Calculated properties

Crystal & Symmetry & Case & Method & Remark & Result \\
\hline
h-BN & P63/mmc & O on N's site next to interstitial H, at the measured lattice, charge +1, spin 1/2, about Cs symmetry, nucleus: N with 3 B at 1.44 to 1.46 Å, 2.16 Å from the atom with the most spin, mean of 2 alike & DFT-HSE06 & - & a$_{iso}$(¹⁴N) 12.4 MHz; axial part b of the ¹⁴N hyperfine interaction (A∥ = a$_{iso}$ + 2b) 7.74 MHz; ¹⁴N NQCC 0.74 MHz; asymmetry of the EFG tensor 0.58; atomic spin population (Voronoi partitioning) 0.138 electrons; PAW-sphere s spin population of the atom 0.006 electrons \\
Ga$_{2}$O$_{3}$ (amorphous) & - & O atom (bonded to 3 Ga; 3.96 Å from the defect) at interstitial H (charge -1; as a hydroxyl; nearest metals Ga at 2.4 Å, Ga at 2.4 Å, Ga at 2.5 Å, Ga at 3.0 Å and Ga at 3.2 Å) & DFT-r2SCAN & such values missed their lab check; a learned potential made the glass; metals trap two of the electrons & ¹⁷O quadrupolar coupling constant C_Q 5.44 MHz; asymmetry η$_{Q}$ of the quadrupole coupling tensor 0.28 \\
unsupported (101) nanosheet comprising 6 cationic layers of t-HfO$_{2}$ (P42/nmc) & - & orientation indexed to a 3.6 × 3.6 × 5.2 Å cell, clean slab, 1 substitutional Ce at Hf sites in each 45 Å² lateral cell, dopants in the middle of the slab & r2SCAN+rVV10 & not checked against measurements & mean change on doping in the bond vectors of cation layer 1, counted from the surface, mean of both faces 0.06 Å; mean change on doping in the bond vectors of cation layer 2, counted from the surface, mean of both faces 0.07 Å; mean change on doping in the bond vectors of cation layer 3, counted from the surface, mean of both faces 0.10 Å \\
RuSi & No. 221 & Mn$_{i}$ defect & RPBE on r2SCAN geometries & not checked against measurements; it pushes an atom of Si off its site & E$_{sol}$(Mn) vs. bulk Mn 5.65 eV \\
reaction SiH$_{2}$(SiH$_{3}$)-SiH$_{3}$ + H2O (Si-Si cleavage, aqueous, Si cluster model) & - & no added explicit waters, c(etchant) = 1 mol dm⁻³, adduct-free direct pathway & B3LYP-D4/C-PCM & this method missed its lab check & rise in G at 25 °C evaluated between the same two points as the ωB97M-V barrier 190.3 kJ/mol \\
aminated monoclinic HfO2(001), with 3.8 bridging NH2 and 3.8 bridging OH per nm², then modified (added HCl: 1.9 per nm²) & - & recoil ejection of HfCl from the surface, kick along the outward normal to the group HfCl as a whole with ligands that it shared with its neighbours, which has 6 Hf-O and 1 Cl-Hf bonds to the surface and whose Hf lies 3.18 Å below the highest atom, 1.06 nm² cell at 0 K & r2SCAN+rVV10 on r2SCAN geometries & not checked against measurements & energy required to fully detach neutral HfCl without re-optimisation of either fragment 22.79 eV \\
C replacing Si at the Ti-terminated TiN(111)/C54 TiSi$_{2}$(001) coincidence interface & - & one solute per 1.38 nm² of interface, 7:19 surface-cell match, rotation angle 4.2°, TiN under -3.1% and -3.6% in-plane strain, a shortest, c longest & DFT-PBEsol & the same calculation in r2SCAN missed its lab check; an idealized interface, with no sites tried inside the TiN; the host has moments that may be an artifact; the interface was relaxed in a higher electronic state; the fracture surfaces are metastable; the conductor would break within itself first & change in ideal work of separation per segregant atom, Rice-Wang thermodynamic model, segregant on the TiN fracture surface (negative if embrittling) -0.03 eV \\
Al$_{5}$W & No. 182 & rearranged defect originating from C_W & PBEsol + defect scattering theory & not checked against measurements; only the initial slope, as a whole at.% may add far less; a host atom left its site as it relaxed & Δρ$_{0}$,avg/c in the dilute limit 91.2 μΩ cm per at.% \\
cubic BP & - & Ir$_{B}$ defect, dopant-favourable growth limit, (Δμ_Ir, Δμ_B) = (-1.08, -0.26) eV with respect to the elements & r2SCAN with HSE06 band edges & the defect may not keep this charge in a larger cell; not checked against measurements & formation energy E$_{f}$ of the defect with charge -2 for a Fermi level at the top of the valence band 8.62 eV \\
the second transition state in the aqueous cleavage of the Ge-O bond of Ge(GeH3)2(OH)-OGeH3 (a cluster model of germanium's native oxide) by OH⁻ & - & 3 further explicit waters, etchant at 1 mol/L, associative path; at this point: Ge-O breaks & B3LYP-D4/C-PCM & - & Ge–O(leaving group) distance 2.879 Å; magnitude of the imaginary vibrational frequency 64 cm⁻¹ \\
shorted thin-film capacitor of wurtzite-structured Ga$_{0.67}$Sc$_{0.33}$N(0001) with Ru-terminated RuAl(001) as top and bottom electrodes & - & film of 8 cation planes, ordered alloy, rarer cation arranged in zigzag chains, RuAl in the CsCl structure strained in-plane to the film, one polarization domain & HSE06 band edges on the r2SCAN+rVV10 line-up & this method missed its lab check; an interface reacted & electron injection barrier at the electrode from which the polarization points away 2.07 eV; electron injection barrier at the electrode to which the polarization points 1.51 eV; Schottky barrier for holes Φ$_{Bp}$ (P away from the contact) 2.24 eV; E$_{F}$ − E$_{V}$ at the interface that the polarisation points towards 2.80 eV \\
reaction Mo((CH3)3CN)2(N(CH3)2)2(g) + 2 SiH3CH3(g) → MoSi2(s) + 2 CH3C(CH2)CH3(g) + 2/3 CH2CCH2(g) + 2 CH3NCH2(g) + 20/3 H2(g) + N2(g) & - & - & ωB97M(2) with measured sublimation enthalpies and rev-vdW-DF2's formation energy of the solid & the same calculation in ωB97M-V missed its lab check & reaction enthalpy ΔH at T = 298 K 3.40 eV \\
polar orthorhombic (Pca21) Hf0.5Zr0.5O2 with La on 9.38% of the cation sites and V on 9.38% of the cation sites & - & stress-free, one quasi-random Hf13Zr13La3V3O64 cell, single domain, axis 1 the long one and 3 along the polarization as counted from fluorite & r2SCAN+rVV10 & not checked against measurements; the polar phase is strongly distorted & C44 60 GPa; C55 27 GPa; C66 64 GPa \\
diamond (C) & - & O$_{C}$-Va$_{C}$ associate, total magnetic moment 2 μB for q = 0 and 3 μB for q = -1 & HISS & the spin is unsure & mass-weighted atomic displacement between the relaxed 0 and -1 charge states 1.67 amu^½ Å; maximum ionic displacement between the 0 and -1 charge states 0.31 Å \\
surface reaction SiH$_{2}$I$_{2}$* → SiHI$_{2}$* + H* on silicon-terminated Mo$_{3}$Si(110) precovered with 3.7 N(CH$_{3}$)$_{2}$/nm² & - & lateral cell area: 1.35 nm² & harmonic transition-state theory on optB88-vdW//rev-vdW-DF2 & the same calculation in rev-vdW-DF2 missed its lab check on clean surfaces' barriers; the layer rearranges into a higher form than its reference, and a lower one may exist; the search may have missed a lower arrangement of the layer; any barrier to entering the layer is left out & base-10 logarithm of the reaction probability per incident gas molecule at 300 °C, if not blocked by the layer 0.0 \\
wurtzite AlN & P63mc & Ti on Al's site next to Zr on Al's site, in its lowest form at each charge & DD-r2SCAN & not checked against measurements & min eig(P$_{ij}$), elastic dipole tensor, q = +1, E$_{F}$ − E$_{VBM}$ = 0 (positive for expansion) 13.9 eV; middle of the three eigenvalues of the elastic dipole P, charge state q = +1, Fermi level pinned at the VBM, P > 0 for expansion 18.7 eV; largest principal elastic dipole component, q = +1, Fermi level referenced to and set at the VBM (positive sign for lattice dilation) 20.5 eV \\
gaseous CoI & - & name: cobalt monoiodide & binary-encounter-Bethe (BEB) theory on Hartree-Fock orbitals with an ωB97M-V threshold & not checked against measurements & total electron-impact ionization cross section Q$_{ion}$(10 eV) 0.560 Å²; total electron-impact ionization cross section Q$_{ion}$(12 eV) 1.74 Å² \\
vertically stacked bilayer of ZrSSe over ZrSe$_{2}$ (ZrSSe ordered S-Zr-Se from below) in AbC BcA stacking & - & site order bottom to top, uppercase = anion, coherently strained layers & rev-vdW-DF2 & not checked against measurements & calculated electronic band gap 0.22 eV \\
lone Pt adatom on an octahedrally coordinated (1T) SnS$_{2}$ monolayer & - & - & DFT-PBEsol & the same calculation in r2SCAN+rVV10 missed its lab check on barriers & lowest-barrier direction's hop activation energy 1.705 eV \\
SiH3 adsorbed on Si-terminated IrSi(011) (axes b < a < c) precovered with 8.9 CH3 per nm² & - & 1.57 nm² cell & optB88-vdW//rev-vdW-DF2 & the same calculation in rev-vdW-DF2 missed its lab check on clean surfaces; the layer has a lower arrangement that the search missed & formation energy relative to SiH$_{4}$(g) and H$_{2}$(g) -0.59 eV \\
CH$_{2}$CCHC(ads) → CH$_{2}$C(ads) + CHC(ads) on Ni$_{2}$Al$_{3}$(10-11) with Al termination & - & - & harmonic transition-state theory on RPBE//rev-vdW-DF2 & - & log10(k$_{1}$/s⁻¹), forward step, T = 200 °C -5.0; log10(k$_{1}$/s⁻¹), forward step, T = 300 °C -1.8; log10(k$_{1}$/s⁻¹), forward step, T = 400 °C 0.4; lg(k$_{rev}$/s⁻¹) at 300 °C, site-normalised, unit coverages -0.8 \\
CH$_{3}$ on EtCp-covered Al/Ni-terminated NiAl(110) (3.0 EtCp per nm²) & - & lateral cell area: 1.64 nm² & r2SCAN+rVV10//rev-vdW-DF2 & the same calculation in rev-vdW-DF2 missed its lab check on clean surfaces; the clean surface's cell may differ in width & change in E$_{ads}$ with respect to the pristine surface (positive = less strongly bound) 0.31 eV \\
amorphous indium-gallium oxide (2:1 In:Ga) & - & Ga atom (bonded to 4 O; 2.80 Å from the defect) at interstitial H (charge -1; as a hydroxyl; nearest metals In at 2.6 Å, In at 2.6 Å, Ga at 2.8 Å, Ga at 2.9 Å and In at 2.9 Å) & HSE06 on r2SCAN geometries & such values missed their lab check; a learned potential made the glass; it may ionize in a larger cell; metals trap two of the electrons, and in HSE06 such forms are almost never as stable as charge +1; includes a lasting rearrangement of the glass & ⁷¹Ga quadrupolar coupling constant C_Q -12.2 MHz \\
product complex of the vapor-phase ligand redistribution Ti(C$_{2}$H$_{5}$)Cl$_{3}$ + Zn(C$_{2}$H$_{5}$)$_{2}$ → Ti(C$_{2}$H$_{5}$)$_{2}$Cl$_{2}$ + Zn(C$_{2}$H$_{5}$)Cl & - & 2S+1 = 1 & PW6B95-D3(BJ)//ωB97X-D3(BJ) & not checked against measurements & H(298 K) − ΣH(free reactants, 298 K) -48.6 kJ/mol \\